First-principles data

- La2Sn3SiSb2 in Fmmm: DFT-PBEsol atomic volume 26 A^3/atom
- ZrNbZn6 in P4/mmm: TPSS atomic volume 15 A^3/atom